Calculated properties

When a (110) slab of Al3 Cu1 Ni4 in P4/mmm, tetragonal (8.1 Å film) is calculated with DFT-HSE06 (remark: doubtful: it includes the strain energy of another functional's geometry), the surface energy is 1.72 J/m2.